AgP2(0 0 1) surface (No. 14), 10.7 Å film / DFT (PBEsol) / E_vac − E_VBM: 5.18 eV
InGa3Sb4 (P-43m) / PET-OMat-S (machine-learned potential) / atomic volume: 31.6 Å³ per atom
SrCa3Sc2Ru2O12 (No. 146) / SevenNet-l3i5 (machine-learned potential) / arithmetic mean of the Voigt and Reuss shear moduli: 53.08 GPa / Young's modulus E in the Hill approximation: 141.6 GPa / frequency of the highest optical mode at Γ in the computed cell: 745.3 cm^-1 / Sr2ScRuO6–Ca2ScRuO6 mixing energy (R-3 endmembers as reference): 4.334 meV atom⁻¹
SrSnS3(0 1 0) surface (No. 62), 3.9 Å film / HSE06@PBE / calculated bandgap: 3.73 eV